Simulation summary

## amorphous SiO2 with 4.1 OH per 100 Å² of surface, reaction C10H23OSi* + H* → C10H24OSi at a full inhibitor layer of (dimethylamino)dimethyl(octyl)silane (bound by SiMe2(nOct)(NMe2) + H* → SiC10H23* + C2H7N; 2.8 per nm²), 1.45 nm² periodic slab model
transition-state theory on rev-vdW-DF2//r2SCAN+rVV10 results
remark: r2SCAN+rVV10 missed its lab check on layers' densities and losses; a higher saddle may lie on the way; an unconfirmed saddle; one patch of a glass that a learned potential made; the slab has a lower form; with estimated vibrations
Arrhenius activation energy Ea,f of the forward step, T = 250 °C: 1.72 eV
log10 k_fwd (k_fwd in s⁻¹) at 250 °C: -3.1
log10 kr (reverse reaction, kr in s⁻¹) at 250 °C: 12.4

## amorphous HfO2 with 6.7 OH per 100 Å² of surface, HfCl4 adsorbed on a full inhibitor layer of dichlorodimethylsilane (bound by SiMe2Cl2 + H* → SiC2H6Cl* + HCl; 3.3 per nm²), surface cell area 1.19 nm², p = 10 Pa
transition-state theory on ωB97M-V//r2SCAN+rVV10 results
remark: not checked against measurements; one patch of a glass that a learned potential made; with estimated vibrations
common logarithm of the fraction of sites occupied by the intact molecule at equilibrium at 250 °C, disregarding reactions: -6.4

## Ru(0001) with a (2×2) overlayer of 0.25 ML O in hcp hollow sites, reaction Ru(EtCp)2 → C14H17Ru* + H* (by C-H scission, with the H going to the surface's O; Ru(EtCp)2 = bis(ethylcyclopentadienyl)ruthenium) at a full inhibitor layer of butanethiol (bound by BuSH → C4H9S* + ½ H2; 5.7 per nm²), less one molecule per cell,, surface cell area 1.76 nm², p = 10 Pa
transition-state theory on optB88-vdW//r2SCAN+rVV10 results
remark: not checked against measurements; from a constrained structure, not a true saddle; the final products' energy is unknown; the inhibitors move aside, over an unknown barrier; the reference layer relaxed to a lower form; with estimated vibrations
log10 of the net turnover frequency in s⁻¹ at 150 °C, neglecting competing reactions: -34.7
log10 of the net turnover frequency in s⁻¹ at 250 °C, neglecting competing reactions: -28.2
log10 of the net turnover frequency in s⁻¹ at 350 °C, neglecting competing reactions: -23.8

## bare TiN(100) slab, reaction Ru(tmm)(CO)3 → Ru(tmm)(CO)2* + CO* (Ru(tmm)(CO)3 = tricarbonyl(trimethylenemethane)ruthenium) at a full inhibitor layer of pinacolborane (bound by HBpin → HBpin*; 2.2 per nm²), surface cell area 1.78 nm², p = 10 Pa
transition-state theory on optB88-vdW//r2SCAN+rVV10 results
remark: not checked against measurements; from a constrained structure, not a true saddle; with estimated vibrations
Arrhenius parameter Ea for the rate constant from the adsorbed state at 250 °C: 1.17 eV
log k (base 10, k in s⁻¹) for the surface reaction from the adsorbed state at 250 °C: 0.0
log10 kr (reverse reaction, kr in s⁻¹) at 250 °C: 8.0
log10 of forward reaction events per site per second at 250 °C, disregarding the reverse reaction: -9.5

## bare tungsten(110), reaction MoO2Br2 → MoO2Br* + Br* at a full inhibitor layer of bis(dimethylamino)dimethylsilane (bound by SiMe2(NMe2)2 → SiC4H12N* + C2H6N*; 1.3 per nm²), 1.48 nm² periodic slab model
r2SCAN+rVV10 results
remark: not checked against measurements; other bonds change too; the inhibitors move aside, over an unknown barrier
energy change of reaction from isolated reactants to adsorbed products: -4.69 eV

## bare Cu(111), reaction [C4H9S]* + HfI4 → I* + [C4H9S]HfI3 at a full inhibitor layer of butanethiol (bound by BuSH → C4H9S* + ½ H2; 6.1 per nm²), less one molecule per cell,, 1.48 nm² cell, gas at 10 Pa
transition-state theory on r2SCAN+rVV10 results
remark: not checked against measurements; from a constrained structure, not a true saddle; with estimated vibrations
log10(A / s⁻¹) for the reaction from the adsorbed state at 250 °C: 12.7
log k (base 10, k in s⁻¹) for the surface reaction from the adsorbed state at 250 °C: -0.4
lg of the reactive collision probability at the surface at 250 °C: -12.9